PBE+D3 gives a neutral Li-on-Al antisite defect (Li_Al) in Al2GaLi3O6 (space group C2/m) (36-atom simulation cell, with respect to the elemental phases) (remark: doubtful: it includes the strain energy of another functional's geometry) an E_f of 6.56 eV.
PET-OMAD-S (machine-learned potential) gives a neutral C-on-Si antisite defect (C_Si) (site 4 of 4) in CGe5Si6 (space group Pmm2) (48-atom simulation cell, with respect to the elemental phases) an E_f of 1.68 eV.
DFT (PBEsol) gives a neutral Hf vacancy (V_Hf) (site 2 of 2) in ordered Hf0.75Ti0.25C (space group C2/m) (32-atom simulation cell, with respect to the elemental phases) an E_f of 9.35 eV.
DFT-LDA gives a neutral Cr-on-Co antisite defect (Cr_Co) in L21 Co2CrSi (32-atom simulation cell, with respect to the elemental phases) (remark: doubtful) an E_f of 0.02 eV.
LAK predicts that a neutral In vacancy in CuAu-ordered InGaSb2 (space group P-4m2) (32-atom cell, from the pure elements) (remark: doubtful: it includes the strain energy of another functional's geometry) has an E_f of 2.27 eV.
DFT (PBEsol) predicts that a neutral P-on-Cd antisite defect (P_Cd) (3-fold site) in Cd4KP3 (space group R-3m) (-3% biaxial (0001) strain, 32-atom supercell, elemental reference states) has an E_f of 1.31 eV.
PET-MAD-S 1.6 (machine-learned potential) predicts that a neutral Au-on-P antisite defect (Au_P) (next to 1 Au and 3 Tl) in AuP2Tl (space group R3m) (28-atom simulation cell, with respect to the elemental phases) has an E_f of -0.28 eV.
DFT (PBEsol) predicts that a neutral Se vacancy (V_Se) (site 5 of 6) in Cd4MgSe6Zn (space group Cm) (36-atom simulation cell, with respect to the elemental phases) has an E_f of 2.41 eV.
r²SCAN+D3(BJ) predicts that a neutral Hf vacancy (V_Hf) in ordered Hf0.5Ti0.5Se2 (space group P-3m1) (24-atom simulation cell, with respect to the elemental phases) has an E_f of 7.79 eV.
MACE-MPA-0 (machine-learned potential) predicts that a neutral H interstitial in MoCoSi (space group F-43m) (24-atom cell, from the pure elements) has an E_f of 0.92 eV.
r²SCAN+D3(BJ) predicts that a neutral P vacancy (site 3 of 4) in B2Al3P4As (space group R3m) (40-atom cell, from the pure elements) has an E_f of 3.59 eV.
MACE-MPA-0 (machine-learned potential) gives a neutral native N interstitial (N_i) in N2TaW (space group P-6m2) (36-atom simulation cell, with respect to the elemental phases) an E_f of 2.93 eV.
DFT (PBEsol) gives a neutral S-on-Se antisite defect (S_Se) in SSeSn (space group Imma) (24-atom simulation cell, with respect to the elemental phases) an E_f of -0.13 eV.
PBE+D3(BJ) predicts that a neutral W vacancy (V_W) (site 4 of 4) in ordered WS1.5Se0.5 (space group Pmm2) (24-atom simulation cell, with respect to the elemental phases) has an E_f of 5.76 eV.
WC gives a neutral native O interstitial (O_i) in theta-Al2O3 (oxygen-rich, 30 atoms/cell) (remark: doubtful: it includes the strain energy of another functional's geometry) an E_f of 2.27 eV.
DFT-LDA gives a neutral Ge vacancy (V_Ge) (site 2 of 3) in CGe3Si4 (space group R3m) (32-atom simulation cell, with respect to the elemental phases) (remark: doubtful: it includes the strain energy of another functional's geometry) an E_f of 2.92 eV.
DFT (PBEsol) gives a neutral N vacancy (V_N) (site 3 of 5) in ordered Ga0.6Al0.4N (space group Cm) (30-atom simulation cell, with respect to the elemental phases) an E_f of 4.31 eV.
MACE-MPA-0 (machine-learned potential) predicts that a neutral W vacancy (V_W) (site 2 of 4) in SSeW (space group Pm) (24-atom simulation cell, with respect to the elemental phases) (remark: doubtful: it includes the strain energy of another functional's geometry) has an E_f of 3.83 eV.
DFT (PBE) predicts that a neutral Bi vacancy (V_Bi) in Bi2Tl (space group P6/mmm) (bismuth-rich, 36 atoms/cell) has an E_f of 0.37 eV.
PBE+D3(BJ) predicts that a neutral Te vacancy (V_Te) (site 6 of 9) in BiSb5Te9 (space group P1) (30-atom simulation cell, with respect to the elemental phases) has an E_f of 1.81 eV.
PBE+D3 gives neutral F at an interstitial site (F_i) in cinnabar HgTe (biaxially strained by +2.25% in the (0001) plane, supercell of 24 atoms, tellurium-rich) (remark: doubtful: it includes the strain energy of another functional's geometry) an E_f of -1.66 eV.
PBE+D3(BJ) predicts that a neutral Cu interstitial in In3Al2P5 (space group Imm2) (30-atom cell, from the pure elements) (remark: doubtful: it includes the strain energy of another functional's geometry) has an E_f of 1.96 eV.
DFT (PBEsol) predicts that a neutral As-on-Ga antisite in GaAlAs2 (space group P2/m) (32-atom cell, from the pure elements) has an E_f of 1.47 eV.
PBEsol+D3(BJ) predicts that a neutral Al vacancy (V_Al) in AlAs2Ga2Sb (space group Imm2) (30-atom simulation cell, with respect to the elemental phases) (remark: doubtful: it includes the strain energy of another functional's geometry) has an E_f of 2.51 eV.
DFT (PBEsol) gives neutral O at an interstitial site (O_i) in ordered Hf0.5Ti0.5C (space group R-3m) (28-atom simulation cell, with respect to the elemental phases) an E_f of 1.08 eV.
DFT (PBE) predicts that a neutral Ge-on-Si antisite defect (Ge_Si) (next to 3 Mo, 5 Si and 2 W) in GeMoSi5W2 (space group Cm) (27-atom simulation cell, with respect to the elemental phases) has an E_f of 0.63 eV.
DFT (PBEsol) gives a neutral Pt-on-In antisite defect (Pt_In) (7-fold site) in In7Pt3 (space group Im-3m) (indium-rich, 40 atoms/cell) an E_f of 2.49 eV.
SevenNet-l3i5 (machine-learned potential) predicts that a neutral B vacancy (next to 6 B) in rhombohedral B4C (space group R-3m) (60-atom cell, C-rich) has an E_f of 2.90 eV.
MACE-MPA-0 (machine-learned potential) predicts that a neutral Ge vacancy in stannite Cu2CdGeSe4 (space group I-42m) (32-atom cell, from the pure elements) has an E_f of 2.26 eV.
MACE-MPA-0 (machine-learned potential) predicts that neutral Li at an interstitial site (Li_i) in cubic BaO3Sn (space group Pm-3m) (35-atom simulation cell, with respect to the elemental phases) has an E_f of -0.09 eV.
SevenNet-l3i5+D3(BJ) (machine-learned potential) predicts that a neutral Na vacancy in NaH (space group I4/mmm) (under +1% of biaxial strain in the (001) plane, 32-atom cell, H-rich) has an E_f of 1.54 eV.
PET-OMat-S (machine-learned potential) gives a neutral Cs vacancy (V_Cs) in ordered CsCl0.5Br0.5 (space group P4/mmm) (32-atom simulation cell, with respect to the elemental phases) an E_f of 2.89 eV.